First-principles data

1. Ti diffusion along the coincidence interface of Mo(110) with β-Si3N4(0001), matched at 15:2 surface cells, rotated by 19.5°, Si3N4 strained by 3.6% and 1.5%: RPBE (remark: the same calculation in r2SCAN missed its lab check; an idealized interface) E_m of the substitutional Ti–Mo vacancy pair along [-111] 3.13 eV, E_m of the substitutional Ti–Mo vacancy pair along [1-12] 3.13 eV, migration activation energy E_m of interstitial(cy) Ti parallel to [-111] 3.56 eV, migration activation energy E_m of interstitial(cy) Ti parallel to [1-12] 3.42 eV